First-principles data

BaCaP2 (P-6m2, #187)
functional: HSE
unit cell dimension a: 4.655 angstrom
lattice parameter c: 6.175 angstrom
mass per unit volume: 3.430 g/cm^3
average nearest-neighbor distance: 2.704 angstrom
average distance between each P atom and its closest neighbour: 2.290 angstrom

Cu2ZnSiS2Te2 (C2, #5), Br substitutional on S, on 1 of 8 sublattice sites
functional: r²SCAN
unit cell dimension a: 12.71 angstrom
b-axis lattice constant: 5.604 angstrom
lattice parameter c: 5.628 angstrom
average nearest-neighbor distance at the 4-coordinate dopant site: 2.619 angstrom
volume change per atom: 2.625 %

Bi2Sb2Ga2Te9, Ge substituting for Sb in a sheet, 1 in 4
functional: r²SCAN
unit cell dimension a: 4.239 angstrom
b-axis lattice constant: 11.37 angstrom
thickness between the outermost atoms: 8.021 angstrom
average nearest-neighbor distance at the 6-coordinate dopant site: 3.107 angstrom
relative change in area per atom: -1.042 %

α-Zr2N2S, O substitutional on N, on 1 of 12 sublattice sites
functional: r²SCAN
unit cell dimension a: 3.624 angstrom
lattice parameter c: 6.425 angstrom
average nearest-neighbor distance at the 4-coordinate dopant site: 2.188 angstrom
volume change per atom: 0.066 %

MgZnSe2 (I-42d), Sb substituting for Mg, 1 in 8
functional: r²SCAN
unit cell dimension a: 5.889 angstrom
lattice parameter c: 11.55 angstrom
average nearest-neighbor distance at the 4-coordinate dopant site: 2.842 angstrom
volume change per atom: 2.478 %

L11 PdAg (R-3m), Cu substituting for Pd, 1 in 16
functional: r²SCAN
unit cell dimension a: 2.828 angstrom
lattice parameter c: 13.74 angstrom
average nearest-neighbor distance at the 12-coordinate dopant site: 2.796 angstrom
volume change per atom: -0.507 %

CrAl2 (Cmcm, #63), Ga substitutional on Al (next to 8 Al and 6 Cr), on 1 of 32 sublattice sites
functional: r²SCAN
unit cell dimension a: 3.123 angstrom
b-axis lattice constant: 13.07 angstrom
lattice parameter c: 4.154 angstrom
average nearest-neighbor distance at the 14-coordinate dopant site: 2.823 angstrom
volume change per atom: 0.011 %

Mg4CuO5 (I4/mmm, #139), Ag substitutional on Cu, on 1 of 5 sublattice sites
functional: r²SCAN
unit cell dimension a: 2.999 angstrom
lattice parameter c: 21.03 angstrom
average nearest-neighbor distance at the 6-coordinate dopant site: 2.294 angstrom
volume change per atom: 1.728 %

Ta2Se (P4/nmm, #129), Ca substitutional on Ta (13-fold site), on 1 of 16 sublattice sites
functional: r²SCAN+D3(BJ)
unit cell dimension a: 3.394 angstrom
lattice parameter c: 9.942 angstrom
average nearest-neighbor distance at the 13-coordinate dopant site: 3.110 angstrom
volume change per atom: 2.173 %

Ti2Pt3Zn2 (R-3m, #166), Ga substitutional on Zn, on 1 of 8 sublattice sites
functional: r²SCAN
unit cell dimension a: 4.425 angstrom
lattice parameter c: 20.00 angstrom
average nearest-neighbor distance at the 11-coordinate dopant site: 2.840 angstrom
volume change per atom: 0.272 %

CdAt2 (C2/m, #12)
functional: rVV10
unit cell dimension a: 7.653 angstrom
b-axis lattice constant: 4.426 angstrom
lattice parameter c: 7.493 angstrom

4H(b)-tantalum(IV) selenide, Cu substitutional on Ta (site 2 of 2), on 1 of 12 sublattice sites
functional: r²SCAN+D3(BJ)
unit cell dimension a: 3.476 angstrom
lattice parameter c: 25.10 angstrom
average nearest-neighbor distance at the 6-coordinate dopant site: 2.642 angstrom
volume change per atom: 0.220 %